monoclinic ordered Hf₀.₂₅Ti₀.₇₅O₂ [No. 10] by PBEsol (remark: doubtful) => electron effective mass 0.88 m_e
trigonal Al1 Ga2 N3 [No. 156], at p = 3 GPa by PBEsol => electron effective mass 0.23 m_e
HfSiC2 [R3m] by PBEsol (remark: doubtful) => electron effective mass 0.60 m_e
monoclinic ordered CuIn₀.₇₅Al₀.₂₅O₂ [No. 10] by WC => electron effective mass 0.47 m_e
orthorhombic ordered HfSn₀.₅Si₀.₂₅Ge₀.₂₅O₄ [No. 47], +1% uniaxial strain parallel to [010] by PBE => electron effective mass 0.34 m_e
rhombohedral Ga1 Mg3 O6 Sc1 [No. 160], +1.5% shear, axes [11̄00] and [0001] by r²SCAN => electron effective mass 0.51 m_e
beta-manganese pyrovanadate, +1.5% uniaxial strain parallel to [100] by PBE (remark: doubtful: the gap is so narrow that the bands may be inverted) => electron effective mass 1.34 m_e
rhombohedral Mg1 Pb4 Se3 Te2 [No. 160] by PBE => electron effective mass 0.21 m_e